[hybrid DFT (HSE06)] Cu on Si's site near the interface of pseudomorphic Si0.75Ge0.25 on Si(001), 2.0 Å into the Si0.75Ge0.25 from interface 1, at a site bonded to 4 Si (remark: one site in one model): vertical level above valence band of Si0.75Ge0.25 (charge -1 to -2) = 0.82 eV, relaxation energy after the vertical transition (charge -1 to -2) = 0.09 eV, vertical level above valence band of Si0.75Ge0.25 (charge -2 to -1) = 0.63 eV, relaxation energy after the vertical transition (charge -2 to -1) = 0.09 eV, mass-weighted displacement ΔQ between the charge states (-1/-2) = 1.5 amu^½ Å